We ran PBEsol ΔSCF on r²SCAN+rVV10 geometries on a C atom (in C6H18N3Zr; bonded to 3 H and C; one of 2 alike) of the adsorbed product of the step N-Zr(NEtMe)3* + NH3 → N-Zr(NH2)(NEtMe)2* + HNEtMe (earlier: Zr(NEtMe)4 binds at N-H and loses NEtMe as HNEtMe) on NH2- and NH-covered beta-phase Si3N4(0001) (6.0 and 6.0 per nm², respectively) (surface coverage 0.67 nm⁻²) (remark: not checked against measurements; the product may have lower forms) and found that its C 1s CLS referenced to C bonded to 3 H and C in the free Zr(NEtMe)4 molecule is -1.40 eV.

When a C atom (bonded to 1 C at 1.50 Å and 3 Si at 1.92 to 1.98 Å; bonded to the added C; 1.4 Å into the 4H-SiC from the interface) at C on Si's site (charge +1; spin moment 1 μB; 2.3 Å into the 4H-SiC from the interface) in a stack of SiO2 on (1-100)-oriented SiC (4H polytype) is calculated with PBEsol ΔSCF on HSE06 geometries (remark: atoms' shifts narrowly missed their lab check; one small model of the interface; the mean of any spin-split line), the C 1s core-level shift relative to the same atom in the defect-free structure is 1.29 eV.

When a C atom (in C11H20O2; bonded to 4 C; one of 2 alike) of reacted 2,2,6,6-tetramethyl-3,5-heptanedione (enol) (turned into C12H23O2 (with CH3 from the slab, on Si)) on amorphous SiO2 terminated with 2.1 OSiMe3 and 2.1 OH per nm² (surface coverage 0.69 nm⁻²) is calculated with r²SCAN ΔSCF on r²SCAN+rVV10 geometries (remark: not checked against measurements; one small patch, and a learned potential made the glass; the surface is metastable, as it has a lower form; other products may be lower), the core-level C 1s binding-energy shift (relative to C bonded to 4 C in gaseous Hthd, a mean over 2 such atoms) is -1.32 eV, the initial-state part of the C 1s shift (relative to C bonded to 4 C in gaseous Hthd, a mean over 2 such atoms) is -0.60 eV and the final-state (screening) part of the C 1s shift (relative to C bonded to 4 C in gaseous Hthd, a mean over 2 such atoms) is -0.72 eV.

We ran PBEsol ΔSCF on r²SCAN+rVV10 geometries on a C atom (bonded to 3 H and Si, and to Hf of the surface) of intact adsorbed SiMe3(NHSiMe3) on fluorinated monoclinic HfO2(001), with 7.6 bridging F per nm² (coverage 0.95 per nm²) (remark: not checked against measurements; one of several forms of this termination; the surface is metastable, as it has a lower form) and found that its core-level C 1s binding-energy shift (relative to C bonded to 3 H and Si in gaseous SiMe3(NHSiMe3)) is -0.09 eV.

When the F–Ti complex (F(i)–Ti(Si)) in 4H-silicon carbide (#186) (4H polytype, charge +1, on the Si site with 4 C at 1.88 to 1.89 Å, atom: C with 1 F at 1.45 Å and 3 Si at 1.87 Å, 1.4 Å from the defect) is calculated with HSE06 ΔSCF on r²SCAN geometries (remark: such values missed their lab check), the C 1s core-level shift relative to the same site in the perfect crystal is 2.64 eV and the ΔEB(C 1s) relative to the perfect-crystal C site average is 2.67 eV.

When a C atom (bonded to 3 H and C; one of 3 alike) of intact adsorbed tBuNH2 on clean NiSi(010) surface (indexed in Pnma with b as the shortest axis) (surface coverage 0.89 nm⁻²) is calculated with r²SCAN ΔSCF on r²SCAN+rVV10 geometries (remark: not checked against measurements; the thin slab distorts; the surface is metastable, as it has a lower form), the core-level C 1s binding-energy shift (relative to C bonded to 3 H and C in gaseous tBuNH2, after adding the adsorbate-free surface's work function) is -0.51 eV, the initial-state part of the C 1s shift (relative to C bonded to 3 H and C in gaseous tBuNH2, after adding the adsorbate-free surface's work function) is 1.69 eV and the final-state (screening) part of the C 1s shift (relative to C bonded to 3 H and C in gaseous tBuNH2, after adding the adsorbate-free surface's work function) is -2.20 eV.

We ran r²SCAN ΔSCF on the Mg–C complex (Mg(B)–C(B)) in zinc-blende boron nitride (charge 0, atom: C with 4 N at 1.43 to 1.53 Å, part of the defect) (remark: such values missed their lab check) and found that its C 1s core-level binding energy shift relative to substitutional C on the N site in charge state -1 is 8.97 eV, its initial-state C 1s binding-energy shift with respect to the C_N defect with charge -1 is 9.18 eV and its final-state relaxation contribution to the C 1s BE shift (reference: C on the N sublattice at charge -1) is -0.21 eV.

We ran PBEsol ΔSCF on r²SCAN+rVV10 geometries on a C atom (in C5H9O2; bonded to 3 H and C; one of 2 alike) of reacted acetylacetone (enol) (turned into C5H9O2 (with H from the slab, on Si)) on Si(100)-(2×1):H with H–Si–Si–H dimers (surface coverage 0.85 nm⁻²) (remark: not checked against measurements; other products may be lower) and found that its ΔBE(C 1s) relative to the C bonded to 3 H and C in gaseous acacH, average of 2 such atoms is -1.83 eV.

When a C atom (bonded to H, O and 2 C; one of 4 alike) of intact adsorbed Ti(OiPr)4 on amorphous Al2O3 surface with OH at an areal density of 7.2 nm⁻² (surface coverage 0.45 nm⁻²) is calculated with HSE06 ΔSCF on r²SCAN+rVV10 geometries (remark: not checked against measurements; one small patch, and a learned potential made the glass; the surface is metastable, as it has a lower form; a bond of the surface opens), the core-level C 1s binding-energy shift (relative to C bonded to H, O and 2 C in gaseous Ti(OiPr)4) is -0.07 eV.

We ran PBEsol ΔSCF on r²SCAN+rVV10 geometries on a C atom (in C2H5; bonded to 3 H and C) of the adsorbed product of the step Ge-H* + ZnEt2 → Ge-Et* + ZnHEt on Ge(100)-(2×1), with one H on each dimer atom (coverage 0.78 per nm²) (remark: not checked against measurements; the product may have lower forms) and found that its ΔEB(C 1s) versus C bonded to 3 H and C in ZnEt2 vapour is -1.13 eV.

We ran PBEsol ΔSCF on r²SCAN+rVV10 geometries on a C atom (in CH3; bonded to 3 H, and to 3 Co of the surface) of the adsorbed product of the step OMe* → O* + CH3* (earlier: OMe is adsorbed alone) on bare Co(0001) slab (surface coverage 1.19 nm⁻²) (remark: not checked against measurements; the product may have lower forms) and found that its core-level C 1s binding-energy shift (relative to C bonded to 3 H and O in gaseous MeOH, after adding the adsorbate-free surface's work function) is -3.63 eV.

When a C atom (in C2H6Al; bonded to 3 H and Al; C-Al 1.95 Å) of the adsorbed product of the step AlMe3 → AlMe2* + Me* on clean GaAs(110) (surface coverage 0.74 nm⁻²) is calculated with HSE06 ΔSCF on r²SCAN+rVV10 geometries (remark: not checked against measurements; the product may have lower forms), the C 1s core-level shift (CLS) referenced to C coordinated by 3 H and Al in the free AlMe3 molecule is -1.16 eV.